Computed values

compound, symmetry, theory, formation energy [eV/atom], expt.
Li₃Ni₂H₁₀, Fmmm, DFT-r2SCAN, -0.18, -
SiB4O8, R3, DFT-r2SCAN, -2.60, -
Ti₃Co₇B₂, R-3m, DFT-PBE, -0.39, -
TaV3Ru2B4, Amm2, DFT-r2SCAN, -0.66, -
AgIn₂S₃I, Cm, DFT-r2SCAN, -0.61, -
BaAgP7, P-1, DFT-r2SCAN, -0.35, -
SrZnAs₂, Imm2, DFT-r2SCAN, -0.83, -
KCuHfTe₃, Cmcm, DFT-r2SCAN, -0.91, -
chalcopyrite beryllium silicon nitride, -, r2SCANh, -1.42, -
Ba3Dy2O3(BO3)2, P63/mmc, DFT-r2SCAN, -3.15, -
RbInGa2, Imm2, DFT-r2SCAN, -0.19, -
ZrZnAl, Imma, DFT-r2SCAN, -0.52, -
CsK₂LaCl₆, Fm-3m, r2SCAN+rVV10, -2.31, -
Cs₄Al₃F₁₃, P4/mmm, DFT (LDA), -3.54, -
ferric oxide, Cmc2₁, r2SCAN+U, -1.66, "Fe2O3 (α, R-3c): formation enthalpy -824.2 kJ/mol (298 K)"
CaGa2P2, P63/mmc, DFT-HSE06, -0.77, -
YFeO₂, R-3m, DFT-r2SCAN, -2.54, -
Ca₂Pt₂Zn, Immm, DFT-r2SCAN, -0.95, -
Cr3MoO8, C2/m, r2SCAN+U, -2.14, -
CaPb3S4, Pm-3m, DFT-r2SCAN, -1.10, -
Li₄Cu₃Cr₆Se₁₂, P1, r2SCAN+rVV10, -0.81, -
sodium scandium tetrafluoride, C2/c, DFT-r2SCAN, -3.83, -
MgCo7, Im-3m, DFT-r2SCAN, 0.06, -
Rb3TlSn4, Ama2, DFT-PBE, -0.24, -